{"formula": "p(2×2) buckled-dimer reconstruction of clean Si(100)", "case": "band of the skeletal bend at CH bonded to two C and Hf (the lower in wavenumber of 2 such; 2 modes per cell) at the reacting site after the step HfCp(NMe2)3 → Hf(C5H5)(NMe2)2* + NMe2*, 1.2 nm² supercell", "xc": "PBEsol", "remark": "the product may have lower forms", "harmonic wavenumber (intensity-weighted mean) [cm-1]": 606}
{"formula": "(101)-oriented alpha-cristobalite SiO2 with 4.9 Q3 Si-OH surface sites per nm²", "case": "band of the bend of OH bonded to Si (mixed with the Si-O stretch of OH bonded to Si; motion of the slab's own bonds; the lower in wavenumber of 2 such; one mode per cell) at the reacting site before the step O-SiMe3* + Al2Me6 → O-Al2Me5* + SiMe4 (earlier: SiMe3(NMe2) binds at O-H and loses NMe2 as HNMe2), 1.6 nm² supercell", "xc": "rev-vdW-DF2", "remark": "such values missed their lab check in r2SCAN+rVV10", "harmonic wavenumber [cm-1]": 866}
{"formula": "c-diindium trioxide", "case": "Hf_In–N_O, charge 0, C1 symmetry, local vibrational mode: the only one", "xc": "HSE06 at r²SCAN's lattice", "remark": "its lab check passed, but had no case like this", "harmonic wavenumber [cm-1]": 718}
{"formula": "cubic diamond (carbon)", "case": "Sn_C–C_i, charge -2, Cs symmetry, local vibrational mode: the 4th highest of 6 found about its light atoms, mostly of atoms other than the defect's C", "xc": "r²SCAN", "remark": "the defect has a further local mode, which wasn't calculated", "harmonic wavenumber [cm-1]": 1452, "harmonic wavenumber (¹³C in place of ¹²C at a C 1.32 Å from the defect's C) [cm-1]": 1426}
{"formula": "clean (110) surface of molybdenum", "case": "band of the bend of CH bonded to two C and Co (the 5th highest in wavenumber of 6 such; 2 modes per cell) at the reacting site after the step CoCp(CO)2 → Co(C5H5)(CO)* + CO*, 1.1 nm² supercell", "xc": "rev-vdW-DF2", "remark": "such values missed their lab check in r2SCAN+rVV10; the product may have lower forms", "harmonic wavenumber (intensity-weighted mean) [cm-1]": 887}
{"formula": "wurtzite gallium mononitride", "case": "B_Ga–Va_Ga, charge -1, C1 symmetry, local vibrational mode: the 2nd highest of 6 found about its light atoms", "xc": "HSE06 at r²SCAN's lattice", "remark": "may lie within the host's longitudinal optical band", "harmonic wavenumber [cm-1]": 776}
{"formula": "AlN(10-10) with OH and H coadsorbed one per site on all first-layer Al and N atoms respectively", "case": "band of the Al-O stretch of O bonded to Al and Hf (mixed with the Hf-O stretch of O bonded to Al and Hf; one mode per cell) at the reacting site after the step O-H* + HfCl4 → O-HfCl3* + HCl, 0.9 nm² supercell", "xc": "rev-vdW-DF2", "remark": "the product may have lower forms", "harmonic wavenumber [cm-1]": 898}
{"formula": "2H-tungsten(IV) selenide", "sg": "P63/mmc, #194", "case": "P_Se center, 2H polytype, at the measured lattice, charge 0, C3v symmetry, local vibrational mode: the 2nd highest of 2, mainly a stretch of W-P, degenerate", "xc": "r²SCAN", "harmonic wavenumber [cm-1]": 355}
{"formula": "hafnium zirconate (HfZrO4)", "sg": "Pc, #7", "case": "Al_Hf–C_O, polar orthorhombic phase, Hf and Zr in alternate (001) planes, charge 0, at a 3-fold site of O, C1 symmetry, local vibrational mode: the highest of 2, shared by the defect's C and Al", "xc": "HSE06 at r²SCAN's lattice", "remark": "its lab check passed, but had no case like this", "harmonic wavenumber [cm-1]": 878}
{"formula": "alpha-aluminum(III) oxide", "sg": "R-3c, #167", "case": "C_Al–Cl_O, charge +1, C1 symmetry, local vibrational mode: the 3rd highest of 3", "xc": "r²SCAN", "remark": "its lab check passed, but had no case like this; may lie within the host's longitudinal optical band", "harmonic wavenumber [cm-1]": 916, "harmonic wavenumber (¹³C in place of ¹²C at the defect's C) [cm-1]": 906}
{"formula": "4H-carborundum", "sg": "P63mc, #186", "case": "Si_C–Si_C, 4H polytype, charge +2, Cs symmetry, local vibrational mode: the 2nd highest of 3, mostly of atoms other than the defect's Si, in a phonon gap", "xc": "RPBE at r²SCAN's lattice", "remark": "its lab check passed, but had no case like this", "harmonic wavenumber [cm-1]": 649}
{"formula": "rhombohedral LaAlO3", "sg": "R-3c", "case": "N on O's site next to a vacancy of Al, charge +2, C1 symmetry, local vibrational mode: the 3rd highest of 3 found about its light atoms", "xc": "HSE06 at r²SCAN's lattice", "remark": "its lab check passed, but had no case like this", "harmonic wavenumber [cm-1]": 858}
{"formula": "o-hafnium(IV) oxide", "sg": "Pca21, #29", "case": "Si_Hf–Y_Hf, charge -1, C1 symmetry, local vibrational mode: the 3rd highest of 3, mainly a stretch of O-Si", "xc": "HSE06 at r²SCAN's lattice", "remark": "its lab check passed, but had no case like this; may lie within the host's longitudinal optical band", "harmonic wavenumber [cm-1]": 818}
{"formula": "β-Si3N4(0001) with 6.0 NH2/nm² and 6.0 NH/nm²", "case": "band of the rock of CH2 bonded to two C (mixed with the rock of CH3 bonded to C; one mode per cell) at the reacting site after the step N-H* + Ru(EtCp)(dmpd) → N-Ru(EtCp)* + Hdmpd (dmpd = 2,4-dimethylpentadienyl), 1.5 nm² supercell", "xc": "r²SCAN+rVV10", "remark": "such values missed their lab check in r2SCAN+rVV10; the product may have lower forms", "harmonic wavenumber [cm-1]": 788, "harmonic wavenumber with D in place of H [cm-1]": 607}
{"formula": "amorphous InGaZnO4 slab bearing 6.9 OH per square nanometer of surface", "case": "band of the bend of OH bonded to Ga and In (the lower in wavenumber of 2 such; one mode per cell) at the reacting site before the step O-H* + Si2Cl6 → O-Si(SiCl3)Cl2* + HCl (SiCl3 = trichlorosilyl), 1.2 nm² supercell", "xc": "r²SCAN+rVV10", "remark": "such values missed their lab check in r2SCAN+rVV10; one small patch, and a learned potential made the glass; less sure, as it couples to atoms that were held", "harmonic wavenumber [cm-1]": 392, "harmonic wavenumber with D in place of H [cm-1]": 317}
{"formula": "clean Si0.25Ge0.75(001)-2×1", "case": "band of the wag of AsH2 bonded to Si (one mode per cell) at the reacting site after the step AsH3(g) → AsH2* + H* (at the two atoms of one dimer (bare Si and bare Si)), 2.5 nm² cell", "xc": "PBEsol", "remark": "the product may have lower forms", "harmonic wavenumber [cm-1]": 558}
{"formula": "bare Ge(100), with buckled dimers (p(2×2))", "case": "band of the symmetric C-H stretch of CH3 bonded to Si (3 modes per cell) at the reacting site after the step SiMe3(NMe2) → SiMe3* + NMe2*, 1.3 nm² cell", "xc": "r²SCAN+rVV10", "remark": "the product may have lower forms", "harmonic wavenumber (intensity-weighted mean) [cm-1]": 2999, "anharmonic wavenumber (Morse estimate) [cm-1]": 2871, "harmonic wavenumber with D in place of H [cm-1]": 2154}
{"formula": "clean (0001) surface of ruthenium", "case": "band of the skeletal bend at Ru bonded to C and 9 Ru (mixed with the skeletal bend at CH2 bonded to C and three Ru; antisymmetric Ru-C stretch of CH2 bonded to C and three Ru; one mode per cell) at the reacting site before the step ZnEt* → Zn* + Et* (earlier: ZnEt2 dissociates at its bond to Et), 1.0 nm² supercell", "xc": "r²SCAN+rVV10", "remark": "such values missed their lab check in r2SCAN+rVV10", "harmonic wavenumber [cm-1]": 322, "harmonic wavenumber with D in place of H [cm-1]": 275}
{"formula": "zinc-blende gallium monophosphide", "sg": "F-43m, #216", "case": "P_Ga center, charge +1, Td symmetry, local vibrational mode: the 2nd highest of 2, 3-fold degenerate, in a phonon gap", "xc": "PBEsol at r²SCAN's lattice", "remark": "its lab check passed, but had no case like this; the cell may be too small", "harmonic wavenumber (64-site cell, one k-point) [cm-1]": 273}
{"formula": "cubic Y2O3", "sg": "Ia-3", "case": "Si on Y's site next to interstitial H, charge +2, C1 symmetry, local vibrational mode: the 3rd highest of 7, a bend or wag of H across its bond to O", "xc": "PBEsol at r²SCAN's lattice", "harmonic wavenumber [cm-1]": 930}
{"formula": "clean (111) surface of rhodium", "case": "band of the antisymmetric C-H stretch of CH3 bonded to two Rh (one mode per cell) at the reacting site after the step OMe* → O* + CH3* (earlier: OMe is adsorbed alone), 1.0 nm² supercell", "xc": "PBEsol", "remark": "such values missed their lab check in r2SCAN+rVV10; the product may have lower forms", "harmonic wavenumber [cm-1]": 3004}
{"formula": "bare W(110)", "case": "band of the Mo-O stretch of O bonded to Mo and two W (mixed with the symmetric W-O stretch of O bonded to Mo and two W; one mode per cell) at the reacting site after the step MoO2Cl2 → MoO2Cl* + Cl*, 1.1 nm² cell", "xc": "PBEsol", "remark": "such values missed their lab check in r2SCAN+rVV10; the product may have lower forms", "harmonic wavenumber [cm-1]": 538}
{"formula": "Si0.5Ge0.5(100) decorated with OH on each dimer's Si atom and H on its Ge atom, zigzag along the row", "case": "band of the Ge-H stretch of GeH bonded to three Si (one mode per cell) at the reacting site before the step O-H* + HfCl4 → O-HfCl3* + HCl, 1.2 nm² supercell", "xc": "rev-vdW-DF2", "remark": "one random arrangement of the alloy", "harmonic wavenumber [cm-1]": 1956}
{"formula": "β-Ga2O3", "sg": "C2/m", "case": "N on O's site next to Zn on Ga's site, charge +2, at a 4-fold site of Ga and a 3-fold site of O, C1 symmetry, local vibrational mode: the only one, mainly a stretch of O-N", "xc": "HSE06 at r²SCAN's lattice", "remark": "its lab check passed, but had no case like this", "harmonic wavenumber [cm-1]": 1438}